Simulation summary

* Co2CuAl3 [P4/mmm], (110) surface, 10.0 Å film: WC mean density of states in a window of roughly ±0.2 eV centred on E_F 0.480 states/eV per atom, spin polarisation of the electronic states near the Fermi level -11.95 %, largest local spin magnetic moment μ_spin 0.700 μB
* Co2In3 [#164]: r2SCAN meta-GGA mean density of states in a window of roughly ±0.2 eV centred on E_F 0.580 states/eV per atom, spin polarisation of the electronic states near the Fermi level -52.27 %, largest local spin magnetic moment μ_spin 1.221 μB
* LaIrAs2, (11-20) film, about 10 Å thick (on the ordered crystal's own axes), with Pr for the outermost La: DFT (PBEsol) mean density of states in a window of roughly ±0.2 eV centred on E_F 1.132 states/eV per atom, spin polarisation of the electronic states near the Fermi level 57.78 %, largest local spin magnetic moment μ_spin 2.211 μB
* ZrNb2CrC4(11-20) [#160], d_slab = 7.9 Å: r2SCAN meta-GGA (remark: doubtful) mean density of states in a window of roughly ±0.2 eV centred on E_F 0.289 states/eV per atom, spin polarisation of the electronic states near the Fermi level -4.59 %, largest local spin magnetic moment μ_spin 2.096 μB
* Sc2SeS [#160]: DFT-LDA mean density of states in a window of roughly ±0.2 eV centred on E_F 0.236 states/eV per atom, average Fermi velocity 2.618 10⁵ m/s
* SrIrCoB2 [I-4m2], (100) surface, 5.6 Å film: BEEF-vdW mean density of states in a window of roughly ±0.2 eV centred on E_F 0.567 states/eV per atom
* TaPt, slab cut parallel to the (110) plane, approximately 9 Å in thickness, {11-22}-oriented with respect to the parent hexagonal axes: WC mean density of states in a window of roughly ±0.2 eV centred on E_F 0.792 states/eV per atom
* YScGa(001) [#62], d_slab = 8.2 Å: r2SCAN meta-GGA mean density of states in a window of roughly ±0.2 eV centred on E_F 1.101 states/eV per atom
* ZrTaRu, slab cut parallel to the (110) plane, about 11 Å thick, with rhodium in place of the outermost ruthenium: HSE06 hybrid DFT mean density of states in a window of roughly ±0.2 eV centred on E_F 0.522 states/eV per atom
* HfZr4C4N [#139]: optB88-vdW mean density of states in a window of roughly ±0.2 eV centred on E_F 0.163 states/eV per atom
* Ru2Ni3Al5(100) [#65], d_slab = 4.1 Å: DFT (PBEsol) mean density of states in a window of roughly ±0.2 eV centred on E_F 0.730 states/eV per atom
* Ti6RuFe [#139]: N12 mean density of states in a window of roughly ±0.2 eV centred on E_F 1.239 states/eV per atom